First-principles data

[r²SCAN] Ba5Os3O15Cl (P63cm): rms vibrational amplitude of barium in the c direction at 298 K = 0.100 Å, rms vibrational amplitude of barium in a direction perpendicular to c at 298 K = 0.099 Å, rms vibrational amplitude of osmium in the c direction at 298 K = 0.086 Å, rms vibrational amplitude of osmium in a direction perpendicular to c at 298 K = 0.085 Å, rms vibrational amplitude of chlorine in the c direction at 298 K = 0.172 Å, rms vibrational amplitude of chlorine in a direction perpendicular to c at 298 K = 0.143 Å
[r²SCAN] Nb₂Co₂GaSb (#122): rms vibrational amplitude of niobium in the c direction at 298 K = 0.058 Å, rms vibrational amplitude of niobium in a direction perpendicular to c at 298 K = 0.058 Å, rms vibrational amplitude of cobalt in the c direction at 298 K = 0.060 Å, rms vibrational amplitude of cobalt in a direction perpendicular to c at 298 K = 0.059 Å, rms vibrational amplitude of gallium in the c direction at 298 K = 0.064 Å, rms vibrational amplitude of gallium in a direction perpendicular to c at 298 K = 0.068 Å